With Boltzmann equation in PET-OMat, on a structure that the potential relaxed and DFT didn't, we obtain for ScCrO$_{3}$ in Ibca, No. 73 (temperature: 300) a directionally averaged lattice contribution to the thermal conductivity at 300 K (MLFF + BTE) of 15.84 W/m·K, a largest principal value of the lattice thermal conductivity tensor at 300 K (machine learning interatomic potential, phonon BTE) of 17.24 W/m·K, a LTC in the most thermally resistive direction at 300 K from the phonon Boltzmann equation with MLIP force constants of 14.64 W/m·K, a lattice thermal conductivity anisotropy ratio κ$_{max}$/κ$_{min}$ at 300 K (BTE, machine-learned potential) of 1.18, a κ$_{L}$,avg (300 K, isotopically pure, BTE, MLIP) of 15.88 W/m·K and a MLIP-predicted mean relative line width of the phonon modes at 300 K from the Peierls-Boltzmann equation of 0.94 %.
With r2SCAN+rVV10, calibrated, we obtain for BeSnSb$_{2}$ in I-42d, No. 122 (element: Sn) an isomer shift δ(¹¹⁹Sn) of 1.94 mm/s.
With r2SCAN+rVV10, we obtain for Nb$_{2}$Te$_{2}$Se in C2/m, No. 12 an E$_{form}$ of -0.7 eV/atom.
With HSE06, we obtain for Magnéli phase V5O9 in P-1 a theoretical smallest direct band-gap energy E$_{g}$,dir of 0.82 eV. Experiment gives it a band gap of 0.2 eV.
With r²SCAN, we obtain for Pb2OSe in P21/m a net magnetization of 0.0 μ_B/atom.
Calculations on CaSiTeO$_{6}$ in P312, No. 149 with G0W0 with spin-orbit coupling yield a theoretical band gap of 6.6 eV.
Calculations on a β-NiUO$_{4}$(001) slab with r2SCAN+U yield an ionization energy of 6.8 eV.
Calculations on ScV2O6 in Cm with r2SCAN+U yield a Λ$_{50}$ (r2SCAN+U phonon BTE, 300 K) of 7.1 nm and a relative weight of four-phonon processes in the scattering of heat-conducting phonons at 300 K (r2SCAN+U Boltzmann transport) of 12.0 %.